Simulation summary

Crystal	Space group	Case	measured	Method	Remark	Conduction-band effective mass [m₀]
SnSSe	-	2D form	-	GLLB-SC	doubtful	0.36
KBiSn2O6	Fm-3m, no. 225	-	-	DFT (r2SCAN)	-	0.29
InGaZnO4	R3m	-2% uniaxial strain along [11-20]	unstrained InGaZnO4 (amorphous): electron mass = 0.34 m_e	PBE+D3(BJ)	-	0.20
Na2CuP	Cmcm	-1.2% uniaxial strain along [100]	-	DFT (PBEsol)	-	0.24